First-principles data

When AlMoF<sub>6</sub> in Fm-3m, No. 225 is calculated with r2SCAN+U shifted to the HSE06 gap, the refractive index at long wavelengths is 1.45, the electronic permittivity is 2.11, the refractive index at 589 nm is 1.46, the Abbe number is 70, the onset of direct absorption at 1 per μm is 5.22 eV and the calculated onset above band gap is 0.71 eV.